DFT results

Crystal & Symmetry & Case & Method & D(E) averaged from about 0.2 eV below to about 0.2 eV above E$_F$ [states/eV per atom] \\
\hline
La$_2$In(0 1 0) slab & Pnma, No. 62 & 8.3 Å slab & hybrid DFT (HSE06) & 1.126 \\
Y2Zr2N3 & C2/m & (001) surface, 5.5 Å film & DFT (PBEsol) & 0.968 \\